DFT results

crystal; symmetry; case; method; remark; result
lacunar spinel GaTa₄Se₈; -; -; GGA-PBE; doubtful; density of states within about 0.4 eV of the Fermi level 0.411 states/eV per atom
HfZr2S2Se2Te2; C2; Sb substituting for Zr (site 1 of 2), 1 in 6; rVV10; -; density of states within about 0.4 eV of the Fermi level 0.239 states/eV per atom
TiHf2C2N; I4mm; neutral N vacancy, 30-atom cell; RPBE; -; density of states within about 0.4 eV of the Fermi level 0.230 states/eV per atom
Si₄GeC₃; P4̄3m; indium at the silicon position (In_{Si}), 1 out of 16; GGA-PBE; -; density of states within about 0.4 eV of the Fermi level 0.169 states/eV per atom
TaWS₂Se₂; P3m1; neutral tantalum on the tungsten site (Ta_{W}), calculated in a cell of 24 atoms; PBE+rVV10L; doubtful; density of states within about 0.4 eV of the Fermi level 0.467 states/eV per atom
Mo₂RuIrO₈; P2/m; -; r²SCAN; -; density of states within about 0.4 eV of the Fermi level 0.495 states/eV per atom
ZrAlB₄; Pmmm; neutral aluminum on the zirconium site (Al_{Zr}), calculated in a cell of 24 atoms; GGA-PBE; -; density of states within about 0.4 eV of the Fermi level 0.189 states/eV per atom
ordered Ru₂Ge₀.₅Si₀.₅; Pmn2₁; -; GGA-PBEsol; -; density of states within about 0.4 eV of the Fermi level 0.817 states/eV per atom
SnGe5Si2; P3m1; As substituting for Sn, 1 in 4; r²SCAN; -; density of states within about 0.4 eV of the Fermi level 0.117 states/eV per atom
Al₂Ir; P4/mmm; nickel at the iridium position (Ni_{Ir}), 1 out of 8; r²SCAN; -; density of states within about 0.4 eV of the Fermi level 0.303 states/eV per atom
Co₂NiSi₆; P3̄m1; -; vdW-DF-cx; -; density of states within about 0.4 eV of the Fermi level 0.242 states/eV per atom
Nb₂CN; R3̄m; antimony at the niobium position (Sb_{Nb}), 1 out of 14; r²SCAN; -; density of states within about 0.4 eV of the Fermi level 0.312 states/eV per atom
MoSiC₂; P3m1; niobium at the molybdenum position (Nb_{Mo}) (site 1 of 2), 1 out of 8; PW91; -; density of states within about 0.4 eV of the Fermi level 0.381 states/eV per atom
Fe2AsI; P4mm; Sn substituting for As, 12.5% Sn; LDA; -; "density of states within about 0.4 eV of the Fermi level 0.647 states/eV per atom; spin polarisation near the Fermi level -10.14 %; net spin moment of the cell 38.68 μB; largest spin moment on one atom 2.465 μB"
MoWN2; P-6m2; neutral Mo vacancy, 32-atom cell; GGA-PBEsol; -; density of states within about 0.4 eV of the Fermi level 0.478 states/eV per atom
Ta2WVO8; P2/m; -; GGA-PBEsol; -; "density of states within about 0.4 eV of the Fermi level 0.498 states/eV per atom; spin polarisation near the Fermi level 28.83 %; largest spin moment on one atom 1.524 μB"
Hf₆NiSb₂; P31m; -; r²SCAN; -; density of states within about 0.4 eV of the Fermi level 0.567 states/eV per atom
bcc chromium; -; molybdenum on a lattice site (Mo_{Cr}), 1 out of 32; SCAN; doubtful; density of states within about 0.4 eV of the Fermi level 0.668 states/eV per atom
Ti3Se4; P63/m; neutral Se vacancy (4-fold site), 28-atom cell; r²SCAN; -; density of states within about 0.4 eV of the Fermi level 0.631 states/eV per atom
Ti₃TaNb₂C₆; P2/m; -; SCAN; -; density of states within about 0.4 eV of the Fermi level 0.280 states/eV per atom
Ag5CuSn2; Pmm2; Ge substituting for Sn (site 1 of 2), 25% Ge; GGA-PBEsol; doubtful; density of states within about 0.4 eV of the Fermi level 0.250 states/eV per atom
WTiSe4; -; sheet; WC; -; density of states within about 0.4 eV of the Fermi level 0.549 states/eV per atom
CoNi3Si8; Pm-3m; neutral Si-on-Ni antisite, 24-atom cell; LDA; -; density of states within about 0.4 eV of the Fermi level 0.269 states/eV per atom
V2AlC MAX phase; P63/mmc; -; r²SCAN; -; density of states within about 0.4 eV of the Fermi level 0.522 states/eV per atom
Pt2SSe2Te; P3m1; -; LDA; -; density of states within about 0.4 eV of the Fermi level 0.289 states/eV per atom
TaW2N3; P-6m2; -; GGA-PBEsol; -; density of states within about 0.4 eV of the Fermi level 0.383 states/eV per atom
WSiGe; Pmmn; rhenium at the tungsten position (Re_{W}) (next to 6 Ge and 4 Si), 1 out of 8; GGA-PBE; -; density of states within about 0.4 eV of the Fermi level 0.215 states/eV per atom
WMoGe₂Si₂; Amm2; neutral silicon-site vacancy (V_{Si}) (next to 3 Ge, 3 Mo, 2 Si and 2 W), calculated in a cell of 36 atoms; r²SCAN; -; density of states within about 0.4 eV of the Fermi level 0.308 states/eV per atom
TaMoSe3Te; P3m1; -; GGA-PBE; doubtful; density of states within about 0.4 eV of the Fermi level 0.420 states/eV per atom
CrNbC₂; R3̄m; neutral oxygen at an interstitial site (Oᵢ), calculated in a cell of 28 atoms; GGA-PBE; -; "density of states within about 0.4 eV of the Fermi level 0.522 states/eV per atom; spin polarisation near the Fermi level 25.43 %; net spin moment of the cell 9.702 μB; largest spin moment on one atom 1.641 μB"
α-tin monoxide; P4/nmm; neutral oxygen-site vacancy (V_{O}), 32-atom supercell at -0.75% (001) epitaxial strain; LDA; -; density of states within about 0.4 eV of the Fermi level 0.059 states/eV per atom
CdSnS₃; R32; -; GGA-PBEsol; doubtful; density of states within about 0.4 eV of the Fermi level 0.030 states/eV per atom